Co replacing Al at the coincidence heterointerface of RuAl(110) and the Ti-terminated (111) face of TiN, 1.64 nm² of interface per solute atom, surface cell ratio 13:21, relative rotation 11.3°, residual TiN strain 1.7% / -1.2% / DFT-r2SCAN (remark: not checked against measurements; an idealized interface, with no sites tried inside the TiN; the conductor would break within itself first) / energy to move a solute from a substitutional site in bulk RuAl to the RuAl fracture surface (negative if bound): -0.06 eV
Ru occupying Al sites at the coincidence-lattice interface of RuAl(110) against Ta-terminated TaN(0001) (WC structure), one antisite in an interface area of 1.51 nm², surface-cell ratio 6:10, relative rotation 24.7°, mismatch accommodated in TaN (1.6%, -0.5%) / DFT-r2SCAN (remark: not checked against measurements; an idealized interface, with no sites tried inside the TaN; the host has moments that may be an artifact; may not be fully relaxed; the conductor would break within itself first) / surface segregation energy of an antisite defect in bulk RuAl to the RuAl fracture surface, negative if bound: -0.17 eV